Calculated properties

Compound; Space group; Method; DOS at the Fermi level [per eV per atom]
Gd2Bi2O7; #227; r²SCAN; 0.49
Pd4PtAu5; #2; r²SCAN; 0.61
Zr2ZnIn3; Cmmm; r²SCAN; 0.41
La5Ni2Ag; #140; r²SCAN; 0.93
Mg2RhAl6; #164; r²SCAN; 0.32
chalcopyrite CdSnAs2; #122; r²SCAN+rVV10; 0.001
Rb2UTe4; #139; r²SCAN+rVV10; 0.24
CaYIrGa; Amm2; r²SCAN; 0.64
Ba4Mg3In; P4/mmm; r²SCAN; 0.76
La2Rh2Ge; #15; r²SCAN; 0.69
Ca4PdIn; #15; r²SCAN; 0.64
Ba2Ag4InGe3; #115; r²SCAN; 0.46